{"compound": "WSSe", "system": "ultrathin sheet", "method": "HSE", "remark": "doubtful", "E_vac − E_VBM [eV]": 5.48}
{"compound": "rhombohedral MgAl2N2 (11-20)", "space_group": "R-3m, No. 166", "system": "film 9.1 angstroms in thickness", "method": "GGA-PBE", "E_vac − E_VBM [eV]": 4.00}
{"compound": "trigonal TiSiC2 (11-20)", "space_group": "P3m1, No. 156", "system": "film 8.1 angstroms in thickness", "method": "RPBE", "E_vac − E_VBM [eV]": 4.19}
{"compound": "silicon(IV) oxide (SiO2)", "system": "(100) surface slab, around 10 Å in thickness", "method": "HSE06@PBE", "E_vac − E_VBM [eV]": 9.98}
{"compound": "Janus SnSSe", "space_group": "P3m1", "system": "sheet, 3 layers", "method": "HSE06@PBE", "remark": "doubtful", "E_vac − E_VBM [eV]": 6.10}
{"compound": "orthorhombic ordered InTe0.5S0.5 (100)", "space_group": "Pmn21, No. 31", "system": "film 6.3 angstroms in thickness", "method": "rev-vdW-DF2", "E_vac − E_VBM [eV]": 5.11}
{"compound": "rutile germanium(IV) oxide (100)", "system": "film 6.7 angstroms in thickness", "method": "LDA", "E_vac − E_VBM [eV]": 8.69}
{"compound": "HfSnN2Cl2", "system": "ultrathin sheet", "method": "GGA-PBE", "E_vac − E_VBM [eV]": 7.27}